Calculated properties

Crystal  Symmetry  Theory  Result
Rh3Ir2Pd  #123  r²SCAN  interband ε2 (3 eV) 15; interband ε2 (5 eV) 4.3
LaPtGe2  #71  r²SCAN  interband ε2 (3 eV) 16; interband ε2 (5 eV) 9.3
Sc2FePt  P4/mmm  r²SCAN  interband ε2 (0.5 eV) 20; interband ε2 (0.75 eV) 16; interband ε2 (1 eV) 24; interband ε2 (1.25 eV) 24; interband ε2 (1.5 eV) 18; interband ε2 (2 eV) 13
Sc2AsO2  #139  r²SCAN  interband ε2 (3 eV) 4.5; interband ε2 (5 eV) 5.7
Sr2Mg15Zn2  R-3m  r²SCAN  interband ε2 (0.5 eV) 120; interband ε2 (0.75 eV) 66; interband ε2 (1 eV) 53; interband ε2 (1.25 eV) 44; interband ε2 (1.5 eV) 33; interband ε2 (2 eV) 16
TiNbMn  #107  r²SCAN  interband ε2 (0.5 eV) 91; interband ε2 (0.75 eV) 35; interband ε2 (1 eV) 24; interband ε2 (1.25 eV) 22; interband ε2 (1.5 eV) 28; interband ε2 (2 eV) 41
PdAu6Zn2  #12  r²SCAN  interband ε2 (0.5 eV) 84; interband ε2 (0.75 eV) 42; interband ε2 (1 eV) 28; interband ε2 (1.25 eV) 27; interband ε2 (1.5 eV) 18; interband ε2 (2 eV) 8.3
LaZrIr2Zn  #119  r²SCAN  interband ε2 (3 eV) 17; interband ε2 (5 eV) 8.8
Pd9CuSn2  #123  r²SCAN  interband ε2 (3 eV) 11; interband ε2 (5 eV) 6.4
CaY4Zn5  #123  r²SCAN  interband ε2 (0.5 eV) 32; interband ε2 (0.75 eV) 21; interband ε2 (1 eV) 20; interband ε2 (1.25 eV) 17; interband ε2 (1.5 eV) 17; interband ε2 (2 eV) 16
CsAgCl3  I4/mmm  r2SCAN+rVV10  interband ε2 (3 eV) 0.18; interband ε2 (5 eV) 0.07
RuAuAl2  P4/mmm  r²SCAN  interband ε2 (3 eV) 8.8; interband ε2 (5 eV) 9.0
CaInAl  #62  r²SCAN  interband ε2 (0.5 eV) 31; interband ε2 (0.75 eV) 34; interband ε2 (1 eV) 24; interband ε2 (1.25 eV) 27; interband ε2 (1.5 eV) 25; interband ε2 (2 eV) 29
SrMgAg4  #216  r²SCAN  interband ε2 (3 eV) 6.1; interband ε2 (5 eV) 2.4
IrPdZn6  #25  r²SCAN  interband ε2 (3 eV) 11; interband ε2 (5 eV) 8.0
SrRhZnSi2  I-4m2  r²SCAN  interband ε2 (0.5 eV) 50; interband ε2 (0.75 eV) 36; interband ε2 (1 eV) 23; interband ε2 (1.25 eV) 14; interband ε2 (1.5 eV) 12; interband ε2 (2 eV) 6.0
Hf3PdAl3  Cmcm  r²SCAN  interband ε2 (0.5 eV) 48; interband ε2 (0.75 eV) 36; interband ε2 (1 eV) 28; interband ε2 (1.25 eV) 29; interband ε2 (1.5 eV) 24; interband ε2 (2 eV) 15
HfNi4Au  #216  r²SCAN  interband ε2 (0.5 eV) 51; interband ε2 (0.75 eV) 90; interband ε2 (1 eV) 55; interband ε2 (1.25 eV) 49; interband ε2 (1.5 eV) 36; interband ε2 (2 eV) 23
Ca2AlSi3  #44  r²SCAN  interband ε2 (0.5 eV) 24; interband ε2 (0.75 eV) 26; interband ε2 (1 eV) 27; interband ε2 (1.25 eV) 25; interband ε2 (1.5 eV) 16; interband ε2 (2 eV) 10
Ca2MgPd2  #15  r²SCAN  interband ε2 (0.5 eV) 84; interband ε2 (0.75 eV) 41; interband ε2 (1 eV) 28; interband ε2 (1.25 eV) 21; interband ε2 (1.5 eV) 16; interband ε2 (2 eV) 8.2
Zr2RuZn3  R-3m  r²SCAN  interband ε2 (3 eV) 13; interband ε2 (5 eV) 6.2
YAu2  #63  r²SCAN  interband ε2 (3 eV) 5.3; interband ε2 (5 eV) 7.7
Y6IrS5  #12  r²SCAN  interband ε2 (3 eV) 5.3; interband ε2 (5 eV) 6.5
HfTa3C4  #221  r²SCAN  interband ε2 (0.5 eV) 29; interband ε2 (0.75 eV) 12; interband ε2 (1 eV) 8.6; interband ε2 (1.25 eV) 10; interband ε2 (1.5 eV) 9.0; interband ε2 (2 eV) 5.8
La2PtAu  #11  r²SCAN  interband ε2 (3 eV) 9.4; interband ε2 (5 eV) 6.9
Sc3NiPt2  P-3m1  r²SCAN  interband ε2 (3 eV) 6.2; interband ε2 (5 eV) 16
YMgCu2Si2  P-3m1  r²SCAN  interband ε2 (3 eV) 16; interband ε2 (5 eV) 9.2
TaRuRhIr  Pmmm  r²SCAN  interband ε2 (0.5 eV) 48; interband ε2 (0.75 eV) 34; interband ε2 (1 eV) 29; interband ε2 (1.25 eV) 34; interband ε2 (1.5 eV) 28; interband ε2 (2 eV) 28
ZrNi2Pt  #123  r²SCAN  interband ε2 (0.5 eV) 4.6; interband ε2 (0.75 eV) 8.5; interband ε2 (1 eV) 17; interband ε2 (1.25 eV) 28; interband ε2 (1.5 eV) 44; interband ε2 (2 eV) 45
HfPdGa  P-62c  r²SCAN  interband ε2 (0.5 eV) 30; interband ε2 (0.75 eV) 25; interband ε2 (1 eV) 31; interband ε2 (1.25 eV) 24; interband ε2 (1.5 eV) 28; interband ε2 (2 eV) 24
YSnBi2  #123  r2SCAN+rVV10  interband ε2 (3 eV) 16; interband ε2 (5 eV) 7.1
TaMo3B2C2  Amm2  r²SCAN  interband ε2 (0.5 eV) 75; interband ε2 (0.75 eV) 39; interband ε2 (1 eV) 33; interband ε2 (1.25 eV) 28; interband ε2 (1.5 eV) 27; interband ε2 (2 eV) 31